* gas-phase ion-pair formation e⁻ + TiCl(NMe2) → TiCl⁺ + NMe2⁻ + e⁻: CCSD(T)//ωB97X-D3(BJ) (remark: not checked against measurements) thermodynamic threshold (T = 0 K) 10.32 eV
* the gas-phase dissociative electron attachment e⁻ + MgCl(OH) → MgCl⁻ + OH: PBE0-D3(BJ)//ωB97X-D3(BJ) (remark: not checked against measurements) thermodynamic threshold (T = 0 K) 2.86 eV
* gas-phase dissociative ionization e⁻ + SnCl(OEt) → SnCl + OEt⁺ (rearranged) + 2 e⁻: B2GP-PLYP-D3(BJ)//ωB97X-D3(BJ) (remark: not checked against measurements) thermodynamic threshold (T = 0 K) 9.81 eV
* gas-phase dissociative electron attachment e⁻ + nPrCHO → CH3CH2CH2CO⁻ + H, parent molecule: butanal: r²SCAN-D4//ωB97X-D3(BJ) (remark: not checked against measurements) thermodynamic threshold (T = 0 K) 3.33 eV
* gas-phase dissociative electron attachment e⁻ + Mo(acac)2 → Mo(acac) + acac⁻, acac: acetylacetonato: B2GP-PLYP-D3(BJ)//ωB97X-D3(BJ) (remark: not checked against measurements; a ground state's spin is unsure) thermodynamic threshold (T = 0 K) 2.95 eV
* gas-phase dissociative ionization e⁻ + GaCl3(NMe3) → GaCl3 + NMe3⁺ + 2 e⁻: ωB97M-V//ωB97X-D3(BJ) (remark: not checked against measurements) thermodynamic threshold (T = 0 K) 9.39 eV
* reaction C3H6(g) + e⁻ → CH3CCH2⁺(g) + H(g) + 2e⁻, parent molecule: propene: CCSD(T)//ωB97X-D3(BJ) thermodynamic threshold (T = 0 K) 12.13 eV
* reaction TaCl4I(g) + e⁻ → TaCl4⁺(g) + I(g) + 2e⁻: CCSD(T)//ωB97X-D3(BJ) (remark: not checked against measurements) thermodynamic threshold (T = 0 K) 9.24 eV
* gas-phase dissociative ionization e⁻ + 2-C5F8 → CF3CFCCCF3⁺ + F + 2 e⁻, parent molecule: octafluoro-2-pentyne: B2GP-PLYP-D3(BJ)//ωB97X-D3(BJ) (remark: this method's mean absolute error is over its lab check's limit) thermodynamic threshold (T = 0 K) 13.65 eV
* appearance of O⁺ from gaseous MoO2Cl2(OH2) under electron impact (co-products: MoOCl2(OH2) + 2 e⁻): r²SCAN-D4//ωB97X-D3(BJ) (remark: not checked against measurements) thermodynamic threshold (T = 0 K) 19.67 eV
* electron-induced heterolytic cleavage CH2FCl → CH2Cl⁺ + F⁻ in the gas phase: ωB97M-V//ωB97X-D3(BJ) (remark: not checked against measurements) thermodynamic threshold (T = 0 K) 10.03 eV
* gas-phase dissociative electron attachment e⁻ + InMe(dmae) → In(dmae) + CH3⁻, dmae: 2-dimethylaminoethoxo: PBE0-D3(BJ)//ωB97X-D3(BJ) (remark: not checked against measurements) thermodynamic threshold (T = 0 K) 0.85 eV